Simulation summary

r²SCAN+U run on CrGe2O6 (space group P42/mnm) finished: volume per atom = 9 Å^3/atom